{"formula": "Ba3Cu4As4", "sg": "C2/m", "xc": "DFT-r2SCAN", "nearest neighbours (Cu–As) [Å]": 2.39, "nearest neighbours (Ba–Cu) [Å]": 3.09}